compound  space group  system  method  remark  A_iso(⁵⁵Mn) [MHz]  ⁵⁵Mn dipolar HFC constant (A∥ − A_iso)/2 [MHz]
disilicon dinitride oxide  Cmc2₁, #36  substitutional Mn on the Si site, charge 0, spin 3/2, about C1 symmetry, nucleus: Mn with 1 O at 1.77 Å and 3 N at 1.81 to 1.84 Å, part of the defect and with the most spin  PBEsol on HSE06 geometries  transition-metal guests' couplings missed their lab check; the orbital term is left out, and may be large  -89.5  -20.8